Within HSE12s, Li3Ga (space group Fm-3m) is found to have a density of states within about 0.2 eV of the Fermi level of 0.354 states/eV per atom and a mean Fermi velocity of 9.189 10⁵ m/s.

Within HISS, rhombohedral Ga<sub>2</sub>Al<sub>3</sub>As<sub>4</sub>N (space group R3m) is found to have a calculated smallest direct gap of 0.501 eV.

Ag3In3Te5Se (space group Cm) was studied in PBEsol, where its density equals 7.562 g/cm³, its mean distance to the nearest neighbour equals 2.853 Å, its lattice constant a equals 7.204 Å, its lattice constant b equals 12.53 Å, its lattice constant c equals 7.159 Å and its β of the conventional cell equals 109.7 °.

Within LDA, trigonal Ga<sub>3</sub>Al<sub>2</sub>BN<sub>6</sub> (space group P3m1) is found to have a mean electron mass of 0.30 electron masses.

Within GW (G0W0@HSE06), monoclinic AgAuICl (space group Cm) is found to have a calculated band gap of 3.58 eV.

tetragonal Ba<sub>2</sub>HfZrO<sub>6</sub> (space group P4/mmm) ((001) plane strained biaxially by -0.8%) was studied in r²SCAN, where its lowest optical phonon at the zone centre (negative if imaginary) equals 77.14 cm⁻¹, its mean lattice thermal conductivity at 300 K equals 6.411 W/(m K), its lattice thermal conductivity across the c axis at 300 K equals 6.387 W/(m K), its lattice thermal conductivity along the c axis at 300 K equals 6.460 W/(m K) and its mean lattice thermal conductivity at 300 K with a single isotope of each element equals 6.449 W/(m K).

Within PET-OMat-S (machine-learned potential), tetragonal CaMg<sub>2</sub>Pt<sub>3</sub> (space group P4/mmm) (lattice parameters set to CaMg<sub>2</sub>Au<sub>3</sub> values) is found to have a lowest optical phonon at the zone centre (negative if imaginary) of 49.69 cm⁻¹.

Cd3ZnS2Te2 (space group R3m) was studied in PET-OMAD-S (machine-learned potential), where its energy of formation equals -0.49 eV per atom.